Calculated properties

When a substitutional Ge impurity at the Si site paired with the H interstitial (Ge_Si–H_i) in 4H-SiC (P63mc, No. 186) (4H polytype, charge +1, Cs symmetry, atom: the defect's H, with 1 C and 1 Si as neighbours) is calculated with r2SCAN meta-GGA, the Einstein frequency along the stiffest axis (all other atoms fixed) is 2638 cm-1, the single-atom vibrational frequency along the axis of intermediate stiffness with all other atoms frozen is 951 cm-1 and the Einstein wavenumber along the softest principal axis (all other atoms fixed) is 518 cm-1.